| Compound | Symmetry | System | Functional | Result |
|---|---|---|---|---|
| Ga4P3Bi | I-42m | - | PET-OMat-S (machine-learned potential) | E_f -0.24 eV/atom |
| Fe2Co3Cu3 | P-4m2 | - | EAM (force field) | modulus of rigidity (Hill average) 49.75 GPa; Young's modulus (Voigt–Reuss–Hill average) 132.2 GPa; elastic constant C11 156.4 GPa; elastic constant C12 113.2 GPa; elastic constant C13 115.7 GPa; elastic constant C33 154.2 GPa |
| Cd3PCl3 | Pm | - | DFT (PBEsol) | compression modulus 19 GPa |
| Ge4SPoTe2 | Fmm2 | +0.8% biaxial strain in the (001) plane | HSE06 hybrid DFT | length of lattice vector a 8.250 angstrom; b lattice parameter 11.92 angstrom; mean distance to the closest neighbouring atom 2.660 angstrom; shortest Po–X distance (X in the first shell) 2.978 angstrom |